Computed values

- c-In2O3, Ca_In center, charge +1, spin 1, on the In site with 6 O at a mean 2.18 Å, about Ci symmetry, nucleus: In with 5 O at 2.08 to 2.21 Å, 2.55 Å from the atom with the most spin, mean of 2 alike: HSE06 hybrid DFT (remark: a lower, rearranged state exists; the isotropic part lacks core polarization) principal ¹¹⁵In hyperfine value (smallest in size) -106 MHz, principal ¹¹⁵In hyperfine value (middle in size) -107 MHz, principal ¹¹⁵In hyperfine value (largest in size) -110 MHz
- InGaZnO4 (space group P2/m), Al on Ga's site next to N on O's site, Ga and Zn ordered in rows, charge +2, spin 1/2, on the O site with 2 Ga and 2 Zn at a mean 1.99 Å, about Cs symmetry, nucleus: In with 6 O at 2.13 to 2.23 Å, 3.02 Å from the atom with the most spin: HSE06 hybrid DFT (remark: the isotropic part lacks core polarization) principal ¹¹⁵In hyperfine value (smallest in size) -24.8 MHz, principal ¹¹⁵In hyperfine value (middle in size) -25.4 MHz, principal ¹¹⁵In hyperfine value (largest in size) -27.3 MHz